Calculated properties

With r²SCAN, we obtain for a neutral Sn vacancy defect (Vac$_{\mathrm{Sn}}$) in trigonal La$_{6}$NiSn$_{2}$ [No. 157] (27-atom host supercell) (remark: doubtful: the cells may differ in a second way, such as a distortion that only some of them made, so their differences needn't come from the stated change) a density of electronic states g(E) within roughly 0.4 eV on either side of the Fermi level of 1.053 states/eV per atom. With rev-vdW-DF2, we obtain for a Ta-on-Pd substitution (Ta$_{\mathrm{Pd}}$) in L12 FePd$_{3}$ (on 1 of 24 sublattice sites) (remark: doubtful) a total magnetization of the cell of 30.42 Bohr magnetons. With r²SCAN, we obtain for As substituting for Ti in baddeleyite-type TiO2 [P21/c] (12.5% As) a calculated largest eigenvalue gap in the neighborhood of the Fermi level of 1.613 eV and a calculated energy separation between the highest filled and lowest empty states of 0.000 eV. When undoped TiO2 (phase not stated) is measured, the band gap is 3.1 eV (approximate). Calculations on a 2D sheet of monoclinic Ga$_{6}$SSe$_{5}$ [No. 8] (2 ML) with HISS yield a calculated direct band gap of 2.822 eV. Calculations on CaYSn2 [P4/mmm] with HSE yield a B$_{0}$ of 50 GPa. With GGA-PBEsol, we obtain for cubic Co$_{3}$Cr [No. 221] a Voigt-Reuss-Hill Poisson ratio ν$_{VRH}$ of 0.172, a longitudinal sound velocity v$_{l}$ (polycrystalline) of 6.719 km s⁻¹, a polycrystalline shear wave velocity of 4.228 km s⁻¹ and a Debye characteristic temperature from elastic data of 638.8 K. Calculations on a neutral Ga-on-In antisite (site 1 of 2) in In2Ga3AlN6 [R3] (24-atom cell, from the pure elements) with GGA-PBEsol yield a defect formation enthalpy ΔH$_{f}$ of -1.38 eV. Calculations on the (001) surface of Mg5Rh6Cu [Immm] (13.0 Å film) with HSE yield a calculated E$_{gap}$ of 0.00 eV. With r2SCAN+D3(BJ), we obtain for a 2D sheet of trigonal IrNi$_{3}$Se$_{8}$ [No. 164] (2 ML) a cleavage energy of 0.67 J m-2. Calculations on tetragonal Br$_{2}$Cl$_{4}$Cs$_{2}$Te(100) [No. 139] (11.3 Å thin film) with HSEsol yield a calculated direct band gap of 3.317 eV. Calculations on rhombohedral Au$_{6}$GeSr [No. 166] with MS1 yield a density of electronic states g(E) within roughly 0.2 eV on either side of the Fermi level of 0.330 states/eV per atom. Calculations on an In-on-Al substitution (In$_{\mathrm{Al}}$) in rhombohedral AlCTi$_{3}$ [No. 166] (on 1 of 7 sublattice sites) with r²SCAN yield a cell parameter a of 5.906 angstrom, a cell parameter along the c axis of 7.231 angstrom, a mean distance between the dopant and its 12 nearest neighbours of 3.002 angstrom and a ΔV/V (per-atom volumes) of 0.627 %. With MACE-MPA-0 (machine-learned potential), we obtain for monoclinic Ba$_{3}$Cu$_{2}$O$_{14}$Si$_{4}$Sr [No. 8] a polycrystalline shear wave velocity of 2.939 km s⁻¹ and a Debye characteristic temperature from elastic data of 392.4 K. With vdW-DF-C09, we obtain for a S-on-I substitution (S$_{\mathrm{I}}$) in a sheet of Ca$_{2}$I$_{6}$Mn (on 1 of 24 sublattice sites) (remark: doubtful) an EA of 5.47 eV. With WC, we obtain for tetragonal FeHfMgSc(110) [No. 99] (6.5 Å thin film) (remark: doubtful: it includes the strain energy of another functional's geometry) a specific surface energy of 1.57 J m-2. With HISS, we obtain for the (100) surface of TlHBr2 [I4/mcm] (7.3 Å film) an EA of 2.80 eV.